Within r2SCAN+rVV10, AlEt3 adsorbed on hydroxylated α-Al2O3(0001), with 15.3 bridging OH per nm² (coverage 0.73 per nm², intact) is found to have a shortest bond from adsorbate Al to surface O of 1.94 angstrom and a largest change in Al-C bond length on adsorption of 0.051 angstrom.

the gas-phase reaction SiMe3(NHSiMe3) → SiMe3 + NHSiMe3 was studied in r2SCAN-D4//PBE0-D3(BJ) (remark: not checked against measurements), where its enthalpy of bond dissociation at 298 K equals 450.0 kJ mol⁻¹.

Within ωB97M-V/C-PCM//B3LYP-D4, the aqueous oxidation of the Ge-Ge bond of GeH2(GeH3)-GeH3 (a cluster model of germanium) by peracetic acid with HF (3 further explicit waters, etchant at 1 mol/L, its parts already together, one-step oxidation) (remark: this method missed its lab check) is found to have a free energy of the pre-reaction complex with respect to the isolated reactants at 25 °C of 44.0 kJ mol⁻¹ and a relative free energy of the product complex (PC) at 25 °C, with the sum of the isolated reactants set to zero of -333.0 kJ mol⁻¹.

Antisite silicon on the ruthenium sublattice (SiRu) in ruthenium monosilicide in No. 221 was studied in r2SCAN, where its ΔV_rel, 216-site supercell equals 3.4 Å^3, its minimum interatomic distance between the defect atom and Si equals 2.58 angstrom and its Bader charge of the Si defect atom equals -0.05 e.